compound  case  theory  remark  ¹¹⁵In C_Q [MHz]  quadrupolar asymmetry parameter η$_Q$
amorphous-phase InGaZnO$_4$  In atom (neighbours O at 2.09, 2.14, 2.20, 2.28 and 2.31 Å; H at 1.83 Å; nearest metal Zn at 3.00 Å; 1.83 Å from the defect) at an O vacancy holding one H (charge -1; as H on metal; the missing O was bonded to 3 In and 1 Zn; nearest metals Zn at 1.7 Å, In at 2.0 Å, In at 2.3 Å, In at 2.3 Å and Zn at 3.0 Å)  LAK on r2SCAN geometries  such values missed their lab check, which had only other elements; a learned potential made the glass; it may ionize in a larger cell; metals trap two of the electrons, and in HSE06 such forms are almost never as stable as charge +1  281  0.38